Computed values

| Formula | Space group | System | Method | Atomic volume [Å³ per atom] |
|---|---|---|---|---|
| TiCu4 | I4/m | +4.5% biaxial strain in the (001) plane | EAM (force field) | 13.0 |